Simulation summary

When an O atom (bonded to 1 In and 3 Zn; 2.85 Å from the defect) at an O vacancy (charge 0; the missing O was bonded to 4 Zn; nearest metals Zn at 1.7 Å, Zn at 1.8 Å, Zn at 1.9 Å, Zn at 2.1 Å and Zn at 3.2 Å) in amorphous In-Zn-O with In:Zn = 1:5 is calculated with r²SCAN (remark: not checked against measurements; a learned potential made the glass; it may ionize in a larger cell; with the core hole its sign may differ), the initial-state oxygen 1s core-electron binding energy minus its mean value in the film without defects is 0.20 eV and the O 1s BE shift (initial state only, same atom, defective minus pristine) is 0.14 eV.

When the surface step RuCl4* + H* → RuCl3* + HCl* on an Ru(0001) slab carrying 11.8 preadsorbed H atoms per nm² (simulation cell of 1.02 nm² in the surface plane) is calculated with harmonic transition-state theory on optB88-vdW//rev-vdW-DF2 (remark: the same calculation in rev-vdW-DF2 missed its lab check on clean surfaces' barriers; the barrier may be too high, as the path starts above the reactants' lowest state; the barrier may be too low, as DFT didn't follow the whole path; DFT didn't follow the whole path; may be too fast, as any rise to the separated fragments isn't counted), the log10 of the forward rate constant in s⁻¹ at 200 °C, per site at unit coverages is -9.7, the log10 of the forward rate constant in s⁻¹ at 300 °C, per site at unit coverages is -5.4 and the log10 of the forward rate constant in s⁻¹ at 400 °C, per site at unit coverages is -2.5.

When PF3/IrSi(011) (b < a < c setting, Si-terminated) with 16.5 Si/nm² preadsorbed (simulation cell of 1.57 nm² in the surface plane) is calculated with optB88-vdW//rev-vdW-DF2 (remark: the same calculation in rev-vdW-DF2 missed its lab check on clean surfaces; it binds differently on the clean surface), the adsorption energy relative to that on the clean surface (positive = destabilized) is 0.88 eV.

We ran PBEsol on the band of the O-H stretch of weakly hydrogen-bonded OH bonded to Ga (one mode per cell) at the reacting site after the step O-H* + SiMe3(NMe2) → O-SiMe3* + HNMe2 on GaAs(110) slab with a single H adsorbed on every top-layer As and a single OH on every top-layer Ga (lateral cell size 1.4 nm²) (remark: the product may have lower forms) and found that its d_avg of the bonds involved in the stretching mode is 0.976 angstrom.

We ran r²SCAN on HSE06 geometries on an Y substitutional on Zr paired with an Al substitutional on Zr in HfZrO4 (Pc) (polar orthorhombic phase, Hf and Zr in alternate (001) planes, charge -1, spin 1/2, about C1 symmetry, nucleus: O with 1 Al at 1.91 Å, 1 Hf at 2.30 Å and 1 Y at 2.58 Å, with the most spin) (remark: this charge is never the stable one) and found that its ¹⁷O quadrupolar coupling constant CQ is -10.8 MHz and its integrated spin magnetization in the atom's Voronoi volume is 0.679 electrons.

We ran r²SCAN molecular dynamics on the recoil ejection of TiF from the surface of F-modified TiN(100) (N → 3 F, 5.6 per nm²), initially bare (Ti at z_top − 0.74 Å (z_top = highest atom), TiF kicked as one unit along the outward normal, bonded to the surface via 1 Ti-N and 3 Ti-F, A = 0.71 nm², T = 0 K) (remark: not checked against measurements) and found that its estimated outward kinetic energy Ek retained by TiF after ejection by a recoil of 9.625 eV is 0.86 eV, its estimated outward kinetic energy Ek retained by TiF after ejection by a recoil of 10.2 eV is 1.43 eV and its estimated outward kinetic energy Ek retained by TiF after ejection by a recoil of 12.13 eV is 2.65 eV.

We ran (RPA+rSE)@PBEsol//r²SCAN+rVV10 on the reaction OH(surface) + HCl(g) → Cl(surface) + H2O(g) on Ge(100)-(2×1), with one OH and one H on each dimer, and every OH on the same side of the row, after replacing 1.6 OH per nm² by Cl (1.28 nm² cell) (remark: r2SCAN+rVV10 missed its lab check on metals) and found that its avg. reaction energy, zero to current coverage is -0.52 eV.

When cubic ZnS (F-43m) with In on 3.12% of the Zn sites (8.0×10²⁰ cm⁻³) (periodic array of neutral dopants, at the undoped r2SCAN lattice, no spin-orbit coupling) is calculated with LAK on r²SCAN geometries (remark: not checked against measurements), the supercell magnetic moment per dopant atom is 1 μ_B, the magnetic moment of the indium atom is 0.30 μ_B and the magnetic moment on the atoms neighboring In is 0.40 μ_B.

When gaseous Zr(NMe2)3(OSiH3) (name: tris(dimethylamido)(siloxo)zirconium) is calculated with G0W0@ωB97X-D3(BJ)//ωB97X-D3(BJ) (remark: not checked against measurements), the electron binding energy of occupied level 7, numbered downward from the highest with degenerate levels taken together is 13.7 eV, the electron binding energy of occupied level 8, numbered downward from the highest with degenerate levels taken together is 13.8 eV, the electron binding energy of occupied level 9, numbered downward from the highest with degenerate levels taken together is 15.0 eV, the electron binding energy of occupied level 10, numbered downward from the highest with degenerate levels taken together is 15.4 eV, the electron binding energy of occupied level 11, numbered downward from the highest with degenerate levels taken together is 15.8 eV and the electron binding energy of occupied level 12, numbered downward from the highest with degenerate levels taken together is 17.4 eV.

When layered hexagonal GaN co-doped with 8.33 cat% Ca and 4.17 cat% Nb, held flat (stress-free, Ga42Ca4Nb2N48 SQS supercell, one configuration) is calculated with r²SCAN (remark: not checked against measurements), the a lattice parameter is 3.375 angstrom and the unit-cell dimension along the c axis is 4.721 angstrom.

When an O atom (neighbours Ga at 1.83 Å (which has 4 O), Ga at 1.96 Å (5 O), In at 2.10 Å (6 O)) in InGaZnO4 (amorphous, low density, 4.75 g/cm³) (quenched, defect-free, sample ID 6, 1 eV broadening applied, energy calibrant: measured ZnO peak) is calculated with r²SCAN with half a core hole (remark: such values missed their lab check; a learned potential made the glass), the O K-edge absorption threshold (taken at a cross-section of 0.25 Mb) is 532.24 eV, the O K-edge absorption centroid position in the 528–548 eV window is 539.06 eV, the photon energy of the 1st of 3 absorption maxima at the oxygen K edge is 535.9 eV, the E_peak (O K-edge XAS, 2nd of 3 peaks) is 538.9 eV and the O K-edge absorption peak energy (3rd of 3 peaks) is 542.1 eV.

When an Ar interstitial in tetragonal ZrO2 (using elemental reference phases for the atomic chemical potentials) is calculated with HSE06 (remark: a lower state may be missing; not checked against measurements), the defect formation energy at the valence band maximum (q = +4) is -0.24 eV.

We ran r²SCAN molecular dynamics on the recoil ejection of F from the surface of initially bare Mo(110), then modified (added F: 1.2 per nm²) (kick along the outward normal to the F atom, which has 3 F-Mo bonds to the surface and is outermost, 0.84 nm² cell at 0 K, one trajectory after a recoil of 5.442 eV) (remark: the fragment may still share charge with the slab where its flight was stopped) and found that its ΔE_pot at 7.44 fs is 0.82 eV, its ΔE_pot at 15.84 fs is 2.07 eV, its ΔE_pot at 24.03 fs is 2.95 eV, its ΔE_pot at 35.73 fs is 3.70 eV, its ΔE_pot at 49.63 fs is 4.08 eV and its ΔE_pot at 62.33 fs is 4.24 eV.

When fluorine incorporated in place of oxygen in an amorphous oxide of In, Ga and Zn in the atomic ratio 2:1:2 (site mean) is calculated with HISS (remark: a learned potential made the glass; not checked against measurements; some sites trap no further electrons; some of its traps are shallow in r2SCAN, and may ionise in a larger cell), the transition level ε(+/−) measured down from the CBM is -0.74 eV.

Measurements on the (111) surface of Ni (Fm-3m) find a work function of 5.2 eV ((111) face). When the (111) surface of Ni (Fm-3m) (unreconstructed) is calculated with r²SCAN+rVV10 on rescaled PBEsol geometries (remark: not checked against measurements), the work function Φ is 5.0 eV.

When an H atom (of a hydroxyl; nearest O at 0.972 and 2.37 Å; its O has In at 2.17 Å (which has 6 O), In at 2.20 Å (6 O)) at interstitial H (charge -1; as a hydroxyl; nearest metals In at 2.4 Å, In at 2.6 Å, In at 2.8 Å, In at 2.8 Å and In at 3.5 Å) in amorphous In-Ga-O with In:Ga = 3:1 is calculated with LAK on r²SCAN geometries (remark: such values missed their lab check, which had only other elements; a learned potential made the glass; it may ionize in a larger cell; metals trap two of the electrons, and in HSE06 such forms are almost never as stable as charge +1; includes a lasting rearrangement of the glass), the ²H quadrupole coupling C_Q (eQV_zz/h) is 0.280 MHz and the electric-field-gradient (EFG) asymmetry η is 0.06.

When an O atom (bonded to 1 In and 2 Ga at 1.84 to 2.20 Å) in amorphous In-Ga-O with In:Ga = 1:2 (pristine structure from quench run 7) is calculated with LAK on r²SCAN geometries (remark: such values missed their lab check; a learned potential made the glass), the ¹⁷O QCC (C_Q) is -4.08 MHz.

We ran r²SCAN on an In atom (bonded to 6 O; 2.18 Å from the defect) at an O vacancy holding one H (charge +1; as H on metal; the missing O was bonded to 2 In and 2 Zn; nearest metals Zn at 1.9 Å, In at 2.1 Å, In at 2.2 Å, Zn at 2.7 Å and Zn at 3.4 Å) in amorphous In-Zn oxide (In:Zn = 1:2) (remark: such values missed their lab check, which had only other elements; a learned potential made the glass; includes a lasting rearrangement of the glass) and found that its QCC C_Q for In-115 is 169 MHz and its electric-field-gradient (EFG) asymmetry η is 0.25.

We ran ωB97X-D3(BJ) on the transition state of the gas-phase protolysis Ta((CH3)3CN)(N(CH3)2)3 + CH3CH(CH3)OH → Ta(CH3CH(CH3)O)((CH3)3CN)(N(CH3)2)2 + HN(CH3)2 (singlet path) and found that its magnitude of the imaginary vibrational frequency is 629 1/cm and its net charge of the first reactant fragment from Hirshfeld population analysis is -0.03 e.

When Si on Hf's site next to Zr on Hf's site in monoclinic HfO2 (P21/c) (charge +1, spin 1/2, about C1 symmetry, nucleus: O with 1 Si at 1.78 Å, 1 Hf at 2.39 Å and 1 Zr at 2.52 Å, 2.18 Å from the atom with the most spin) is calculated with DD-PBE0 on HSE06 geometries, the ¹⁷O isotropic hyperfine coupling constant is -58.1 MHz, the electron–nuclear dipolar coupling constant T for ¹⁷O (A∥ = A_iso + 2T) is -72.9 MHz, the ¹⁷O quadrupolar coupling constant CQ is 7.35 MHz and the integrated spin magnetization in the atom's Voronoi volume is 0.450 electrons.

We ran HSE06-D3(BJ) on r²SCAN+rVV10 geometries on a bilayer of GaSe-type GaInS2 (S-In-Ga-S from the bottom) on SnSe2 in AbC BaaB stacking (stacking written from the bottom layer up, anion sites capitalized, lattice mismatch fully accommodated by strain) (remark: not checked against measurements; sensitive to the layer spacing, which this method didn't relax) and found that its energy relative to AbC AccA stacking is 5.14 meV per unit cell.

We ran r²SCAN with HSE06 band edges on a Mn interstitial in sphalerite (ZnS) (remark: a lower state may be missing) and found that its maximum stable charge state is 2 e and its lowest stable net charge is 0.00 e.

When an O atom (of a hydroxyl; neighbours In at 2.16 Å (which has 6 O), In at 2.25 Å (5 O); H at 0.981 Å; 0.98 Å from the defect) at interstitial H (charge +1; as a hydroxyl; nearest metals In at 2.6 Å, In at 2.6 Å, In at 2.6 Å, In at 2.8 Å and In at 3.4 Å) in amorphous In-Zn-O with In:Zn = 5:1 is calculated with r²SCAN (remark: not checked against measurements; a learned potential made the glass; without the cell's charged background, about 0.2 eV higher per unit of positive charge; with the core hole its sign may differ), the initial-state oxygen 1s core-electron binding energy minus its mean value in the film without defects is 0.52 eV and the O 1s BE shift (initial state only, same atom, defective minus pristine) is 1.17 eV.

We ran DD-RSH-CAM on interstitial W in luzonite Ga3AlAs4 (P-43m) (an ordered alloy) (remark: a lower state may be missing; spin-orbit coupling matters here, and is left out; less sure for a partly filled d or f shell; this method missed its lab check) and found that its transition level ε(2+/+) measured from the VBM is 0.52 eV, its transition level ε(2+/+) measured down from the CBM is 1.37 eV, its transition level ε(+/0) measured from the VBM is 0.98 eV and its transition level ε(+/0) measured down from the CBM is 0.91 eV.

We ran r²SCAN+rVV10 on a polar o-phase (Pca21) Hf0.5Zr0.5O2 (111) film with 6 layers of metal ions and vacuum on both sides (polar axis c, Hf and Zr in alternate planes, with 1 × (OH⁻ added on the positive face and H⁺ added on the negative face), doped with 1 Ti for Hf per 45 Å² cell, dopants in the outermost cation layer at the polarization's positive face) (remark: not checked against measurements; sensitive to the arrangement of H) and found that its change in E_vac(positive polar face) − E_vac(negative polar face) due to doping is 0.09 eV.

When an O atom (bonded to 2 In, 1 Ga and 1 Zn; to 2 In and 2 Ga without the defect; 3.01 Å from the defect) at an O vacancy holding two H (charge +2; as one H on metal and a hydroxyl; the missing O was bonded to 1 In, 1 Ga and 1 Zn; nearest metals Zn at 1.9 Å, Ga at 2.1 Å, In at 2.9 Å, Ga at 3.3 Å and Ga at 3.3 Å) in amorphous mixed oxide of indium, gallium and zinc in the atomic proportions 1:2:1 is calculated with r²SCAN (remark: such values missed their lab check; a learned potential made the glass), the ¹⁷O QCC (C_Q) is 3.23 MHz and the electric-field-gradient (EFG) asymmetry η is 0.68.

We ran HSE06 on C on O's site next to N on O's site in alpha-quartz SiO2 (P3221) (in its lowest form at each charge) (remark: not checked against measurements) and found that its transition level ε(+/0) measured from the VBM is 3.42 eV.

When an O atom (neighbours Ga at 1.99 Å (which has 5 O), Ga at 2.01 Å (6 O), In at 2.17 Å (5 O), In at 2.49 Å (6 O); 2.28 Å from the defect) at an O vacancy with one H 2.3 Å away (charge 0; as H on metal; the missing O was bonded to 2 In and 1 Ga; the metals nearest to the vacant site are Ga at 1.6 Å, In at 1.9 Å, In at 3.3 Å, In at 3.4 Å and Ga at 3.6 Å) in amorphous mixed oxide of indium, gallium and zinc in the atomic proportions 2:3:1 is calculated with r²SCAN (remark: a learned potential made the glass; this form is never the stable one in HSE06), the s-projected atomic spin population (PAW sphere) is 0.006 electrons and the p contribution to the atom's net spin in its projector augmented-wave (PAW) sphere is 0.074 electrons.

We ran HSE06 on r²SCAN+rVV10 geometries on gadolinium-doped tetragonal Hf0.25Zr0.75O2 (space group P42/nmc) with Gd on 12.5% of its cation sites and compensating vacancies on 3.12% of its O sites (stress-free, Zr21Hf7Gd4O62 SQS supercell, one configuration) (remark: the same calculation in r2SCAN+rVV10 missed its lab check; the polar phase is strongly distorted; a more distorted form of the stress-free polar phase is lower) and found that its relative energy with respect to the ferroelectric Pca2_1 phase is -48.3 meV per formula unit.

When gaseous AsCl2(NEt2) (name: dichloro(diethylamino)arsine) is calculated with binary-encounter-Bethe (BEB) theory on Hartree-Fock orbitals with an ωB97M-V threshold (remark: this method missed its lab check), the total electron ionization (EI) cross-section maximum is 21.9 Å².

We ran PBEsol (partly with r²SCAN force constants) + T-matrix and Boltzmann transport on a La substitutional on Be in α-BeO (q = +1, defect density 1×10²⁰ cm⁻³, without phonon-carrier scattering) (remark: the same calculation in r2SCAN missed its lab check on dopants that give free carriers) and found that its ⟨τph-def⁻¹⟩ at 3 THz (mass difference only) is 53 ns⁻¹, its ⟨τph-def⁻¹⟩ at 4 THz (mass difference only) is 740 ns⁻¹, its ⟨τph-def⁻¹⟩ at 6 THz (mass difference only) is 99 ns⁻¹, its ⟨τph-def⁻¹⟩ at 8 THz (mass difference only) is 51 ns⁻¹, its ⟨τph-def⁻¹⟩ at 12 THz (mass difference only) is 54 ns⁻¹ and its ⟨τph-def⁻¹⟩ at 16 THz (mass difference only) is 68 ns⁻¹.

When an additional yttrium atom in the amorphous Ni60Nb40 matrix (largest interstitial voids as initial sites, relaxed, arithmetic mean over sites) is calculated with r²SCAN (remark: this method missed its lab check; a learned potential made the glass; single hops understate the barrier to diffusion), the minimum migration energy for one hop is 1.78 eV.